First-principles data

1. orthorhombic Ti-W-Pt-Al compound TiW5PtAl (space group No. 25): rev-vdW-DF2 (remark: doubtful: it includes the strain energy of another functional's geometry) E_form -0.1 eV/atom
2. LaY3AgAu (space group I4/mmm): HSE06 E_form -0.4 eV/atom
3. orthorhombic Au-Ag-Al compound AuAg4Al (space group No. 65): PBEsol E_form -0.1 eV/atom
4. HfTaTi2Se8 (space group Cm): r2SCAN+SOC (remark: doubtful: it includes the strain energy of another functional's geometry) E_form -1.3 eV/atom
5. rhombohedral Sr-Ir-Rh-Ga compound SrIrRh2Ga4 (space group No. 166): r2SCAN E_form -0.6 eV/atom
6. tetragonal Mg-Y-Sc compound Mg14YSc (space group No. 123): BEEF-vdW E_form 0.0 eV/atom
7. Zr3MoVRuSi3 (space group Pm): rSCAN (remark: doubtful: it includes the strain energy of another functional's geometry) E_form -0.8 eV/atom
8. tetragonal Y-Ta-Al compound YTaAl (space group No. 129): optB86b-vdW (remark: doubtful: it includes the strain energy of another functional's geometry) E_form -0.2 eV/atom
9. rhombohedral Sc2GeSe (space group No. 166): PET-OMat-S (machine-learned potential) E_form -1.2 eV/atom
10. tetragonal Ir-Rh compound IrRh8 (space group No. 139): PBEsol E_form 0.0 eV/atom
11. orthorhombic Ag2SnSeTe2 (space group No. 36): N12 (remark: doubtful: it includes the strain energy of another functional's geometry) E_form -0.1 eV/atom
12. monoclinic ordered Ba1.5Ca0.5AuO2Cl (space group No. 6): HSE06 E_form -2.1 eV/atom
13. orthorhombic Sr-Zn-Ga compound SrZnGa2 (space group No. 63): HSE06 (remark: doubtful: it includes the strain energy of another functional's geometry) E_form -0.3 eV/atom
14. orthorhombic potassium palladium telluride (K2PdTe2) (space group No. 71): r2SCAN E_form -0.9 eV/atom
15. orthorhombic cadmium mercury sulfide (CdHg2S3) (space group No. 44): PBEsol E_form -0.3 eV/atom
16. orthorhombic Cd2GaNO2 (space group No. 36): SevenNet-l3i5 (machine-learned potential) E_form -0.8 eV/atom
17. orthorhombic Zr-Pd-Sn compound ZrPdSn (space group No. 62): r2SCAN (remark: doubtful: it includes the strain energy of another functional's geometry) E_form -0.7 eV/atom
18. orthorhombic barium zinc oxide (BaZn2O3) (space group No. 71): r2SCAN+D3(BJ) E_form -2.1 eV/atom
19. tetragonal Ti-Nb compound TiNb (space group No. 123): r2SCAN E_form 0.1 eV/atom
20. TaTiWMo5 (space group P42/mmc): optB88-vdW (remark: doubtful: it includes the strain energy of another functional's geometry) E_form -0.1 eV/atom
21. monoclinic lithium beryllium nitride (LiBeN) (space group No. 14): HSE06 E_form -0.9 eV/atom
22. Y2Au2ZnHg2 (space group Cm): r2SCAN+SOC (remark: doubtful: it includes the strain energy of another functional's geometry) E_form -0.7 eV/atom
23. Sc5ZrRh6 (space group Cmmm): r2SCAN+rVV10 E_form -1.0 eV/atom
24. HfTi3Al2 (space group P-3m1): optB88-vdW (remark: doubtful: it includes the strain energy of another functional's geometry) E_form -0.3 eV/atom
25. tetragonal Co-Ni compound Co4Ni (space group No. 87): vdW-DF-C09 (remark: doubtful: it includes the strain energy of another functional's geometry) E_form 0.0 eV/atom
26. tetragonal Mg-Nb-Zn compound MgNbZn2 (space group No. 123): r2SCAN E_form -0.1 eV/atom
27. orthorhombic Zr4Ti4Zn4Ga3Si (space group No. 23): PET-MAD-S 1.6 (machine-learned potential) E_form -0.4 eV/atom
28. cubic titanium cobalt iridium arsenide (Ti4Co3IrAs4) (space group No. 215): r2SCAN E_form -0.9 eV/atom
29. orthorhombic V-Ir-Al compound VIr2Al8 (space group No. 71): MACE-MPA-0 (machine-learned potential) E_form -0.6 eV/atom
30. orthorhombic Li12As2BiP (space group No. 44): LDA E_form -0.7 eV/atom
31. orthorhombic ordered Hg0.5Zn0.5Se (space group No. 31): PBEsol+D3(BJ) E_form -0.3 eV/atom
32. monoclinic hafnium niobium tantalum carbide (HfNbTa6C4) (space group No. 8): LDA (remark: doubtful: it includes the strain energy of another functional's geometry) E_form -0.6 eV/atom